Computed values

With HSE06 on r2SCAN geometries, we obtain for an O atom (of a hydroxyl; neighbours Zn at 1.91 Å (which has 3 O), Zn at 1.95 Å (4 O); H at 0.968 Å; 0.97 Å from the defect) at interstitial H (charge +1; as a hydroxyl; nearest metals Zn at 2.5 Å, Zn at 2.6 Å, Ga at 3.3 Å, Zn at 3.4 Å and In at 3.4 Å) in a-InGaZnO4 (low density, 5.24 g/cc) (remark: such values missed their lab check; a learned potential made the glass; includes a lasting rearrangement of the glass; the sign means little, as η is near 1) a quadrupole coupling C_Q of ¹⁷O of -6.78 MHz and a field-gradient asymmetry η of 0.96.

With LAK on r2SCAN geometries, we obtain for an O atom (bonded to 2 In, 1 Ga and 1 Zn at 1.93 to 2.21 Å) in amorphous oxide with a metal composition of In:Ga:Zn = 2:3:1 (no defects, quench #3) (remark: such values missed their lab check; a learned potential made the glass) a quadrupole coupling C_Q of ¹⁷O of 2.15 MHz.